DFT results

Q: What does rev-vdW-DF2 give for CHCCCHCHC adsorbed on Ni/Si-terminated NiSi(111)?
A: The smallest bond length between C of the adsorbate and Si of the surface is 1.87 Å, the smallest bond length between C of the adsorbate and Ni of the surface is 1.96 Å, the d_max(C-C) within the adsorbate is 1.50 Å and the max. C-H bond length (adsorbate) is 1.10 Å.

Task: estimate the rev-vdW-DF2 result for adsorbed CH3NCNCH2 on Si-terminated CoSi2(111).
Answer: smallest bond length between C of the adsorbate and Si of the surface 1.94 Å, smallest bond length between C of the adsorbate and Co of the surface 2.06 Å, smallest bond length between N of the adsorbate and Si of the surface 1.75 Å and max. C-N bond length (adsorbate) 1.46 Å